We ran r2SCAN+D3(BJ)-ATM on HfPd6Zn [P4/mmm] (+1.5% biaxial strain in the (001) plane, other dimensions held) and found that its density of electronic states g(E) within roughly 0.2 eV on either side of the Fermi level is 0.741 states/eV per atom, its energy relative to the unstrained structure is 7.863 meV per atom and its average in-plane stress (tensile positive) is 5.347 GPa.
When tetragonal BaIrRhB2 [I-4m2, no. 119] is calculated with DFT (r2SCAN), the density of electronic states g(E) within roughly 0.2 eV on either side of the Fermi level is 0.221 states/eV per atom, the ħω_p (directional average) is 2.738 eV, the bare in-plane plasma frequency ωp,ab is 2.942 eV, the ħω_p,c is 2.273 eV, the orientation-averaged ρλ product is 32.56 10⁻¹⁶ Ω m² and the in-plane ρ0 × λ (⊥ c) is 28.26 10⁻¹⁶ Ω m².
When L12 NbIr3 (uniaxial ε_[111] = +3%, ε⊥ = 0) is calculated with OFR2, the density of electronic states g(E) within roughly 0.2 eV on either side of the Fermi level is 0.402 states/eV per atom, the mean Fermi velocity ⟨vF⟩ is 5.998 10⁵ m/s, the energy relative to the unstrained structure is 25.88 meV per atom and the σ (uniaxial, tension positive) is 18.41 GPa.
When hexagonal Zr3Sn [P63/mmc, no. 194] is calculated with HSEsol, the density of electronic states g(E) within roughly 0.2 eV on either side of the Fermi level is 0.690 states/eV per atom.
When AuInAg2 [P4/mmm] is calculated with WC, the density of electronic states g(E) within roughly 0.2 eV on either side of the Fermi level is 0.272 states/eV per atom.
When PtAu2Zn [P4mm] is calculated with DFT (r2SCAN), the density of electronic states g(E) within roughly 0.2 eV on either side of the Fermi level is 0.280 states/eV per atom, the mean Fermi velocity ⟨vF⟩ is 10.50 10⁵ m/s, the ħω_p (directional average) is 7.380 eV, the bare in-plane plasma frequency ωp,ab is 7.122 eV, the ħω_p,c is 7.870 eV and the orientation-averaged ρλ product is 10.19 10⁻¹⁶ Ω m².
When orthorhombic CoCuPd8 [Cmmm, no. 65] (at 9 gigapascals) is calculated with PBEsol+SOC, the density of electronic states g(E) within roughly 0.2 eV on either side of the Fermi level is 1.538 states/eV per atom, the max. atomic spin moment ms is 2.058 μ_B and the largest orbital moment magnitude on any atom is 0.147 μ_B.
We ran DFT (PBEsol) on Hf2AgCu [P4mm] and found that its density of electronic states g(E) within roughly 0.2 eV on either side of the Fermi level is 0.532 states/eV per atom, its mean Fermi velocity ⟨vF⟩ is 4.910 10⁵ m/s, its Voigt–Reuss–Hill shear modulus is 59.26 GPa, its Young's modulus (Voigt–Reuss–Hill average) is 155.2 GPa, its elastic tensor component C11 is 187.9 GPa and its elastic tensor component C12 is 102.5 GPa.
When hexagonal HfRhPt [P63/mmc, no. 194] is calculated with DFT (PBEsol), the density of electronic states g(E) within roughly 0.2 eV on either side of the Fermi level is 0.590 states/eV per atom, the Voigt–Reuss–Hill shear modulus is 55.54 GPa, the Young's modulus (Voigt–Reuss–Hill average) is 154.0 GPa, the elastic tensor component C11 is 345.6 GPa, the elastic tensor component C12 is 209.6 GPa and the elastic tensor component C13 is 129.5 GPa.
We ran optB86b-vdW on V2Cu [P21/m] and found that its density of electronic states g(E) within roughly 0.2 eV on either side of the Fermi level is 1.069 states/eV per atom.
We ran HSE06+D3(BJ) on Sn2TiSe4Te2 [C2/m] (at 1.5 GPa) and found that its density of electronic states g(E) within roughly 0.2 eV on either side of the Fermi level is 0.250 states/eV per atom.
We ran hybrid DFT (HSE06) on YCoAl2 [Cmcm] and found that its density of electronic states g(E) within roughly 0.2 eV on either side of the Fermi level is 0.531 states/eV per atom.
We ran DFT (PBEsol) on monoclinic MoAl7 [P2/m, no. 10] and found that its density of electronic states g(E) within roughly 0.2 eV on either side of the Fermi level is 0.501 states/eV per atom, its Voigt–Reuss–Hill shear modulus is 42.94 GPa, its Young's modulus (Voigt–Reuss–Hill average) is 113.8 GPa, its polycrystalline Poisson's ratio ν (Hill average) is 0.325, its longitudinal sound velocity vl (polycrystalline) is 6.623 km s⁻¹ and its polycrystalline transverse sound velocity is 3.374 km s⁻¹.
When tetragonal PbGe7 [I-42m, no. 121] is calculated with GFN1-xTB (tight binding), the density of electronic states g(E) within roughly 0.2 eV on either side of the Fermi level is 0.040 states/eV per atom, the Voigt–Reuss–Hill shear modulus is 28.59 GPa, the Young's modulus (Voigt–Reuss–Hill average) is 74.81 GPa, the elastic tensor component C11 is 95.32 GPa, the elastic tensor component C12 is 49.80 GPa and the elastic tensor component C13 is 50.48 GPa.
We ran HSE03 on orthorhombic PdNiAuIn [Pmmm, no. 47] (under biaxial strain of -2% in the (001) plane) and found that its density of electronic states g(E) within roughly 0.2 eV on either side of the Fermi level is 0.197 states/eV per atom, its energy relative to the unstrained structure is 8.387 meV per atom and its average in-plane stress (tensile positive) is -4.672 GPa.
When orthorhombic Ti5Ru [Cmmm, no. 65] (+1% uniaxial deformation along [100]) is calculated with optB86b-vdW, the density of electronic states g(E) within roughly 0.2 eV on either side of the Fermi level is 1.282 states/eV per atom.
We ran DFT (r2SCAN) on monoclinic MoAs2 [C2/m, no. 12] (under biaxial strain of +0.8% in the (001) plane) and found that its density of electronic states g(E) within roughly 0.2 eV on either side of the Fermi level is 0.353 states/eV per atom, its energy relative to the unstrained structure is 1.941 meV per atom and its average in-plane stress (tensile positive) is 2.179 GPa.
We ran hybrid DFT (HSE06) on hexagonal MgLuZn [P-62m, no. 189] and found that its density of electronic states g(E) within roughly 0.2 eV on either side of the Fermi level is 0.508 states/eV per atom.
When tetragonal AgNiSn [P42/mmc, no. 131] is calculated with hybrid DFT (HSE06), the density of electronic states g(E) within roughly 0.2 eV on either side of the Fermi level is 0.295 states/eV per atom.
When tetragonal BaMn2Sn2 [I4/mmm, no. 139] ([100], [001] shear strain component = +0.75%) is calculated with DFT (r2SCAN), the density of electronic states g(E) within roughly 0.2 eV on either side of the Fermi level is 0.220 states/eV per atom, the max. atomic spin moment ms is 4.259 μ_B, the energy relative to the unstrained structure is 0.128 meV per atom and the shear component of the stress tensor is 0.208 GPa.
We ran DFT (LDA) on hexagonal TiRuPt [P63/mmc, no. 194] and found that its density of electronic states g(E) within roughly 0.2 eV on either side of the Fermi level is 0.611 states/eV per atom.
When Lu [P63/mmc] (+2% biaxial strain in the (11-20) plane) is calculated with DFT (PBEsol), the density of electronic states g(E) within roughly 0.2 eV on either side of the Fermi level is 1.726 states/eV per atom, the mean Fermi velocity ⟨vF⟩ is 2.881 10⁵ m/s, the ħω_p (directional average) is 4.203 eV, the orientation-averaged ρλ product is 9.659 10⁻¹⁶ Ω m², the energy relative to the unstrained structure is 7.475 meV per atom and the average in-plane stress (tensile positive) is 2.086 GPa.
We ran DFT (r2SCAN) on trigonal Nb2SnS3Se3 [P3m1, no. 156] and found that its density of electronic states g(E) within roughly 0.2 eV on either side of the Fermi level is 0.475 states/eV per atom.
We ran WC on cubic Sr2ScAlO6 [Fm-3m, no. 225] and found that its density of electronic states g(E) within roughly 0.2 eV on either side of the Fermi level is 0.795 states/eV per atom.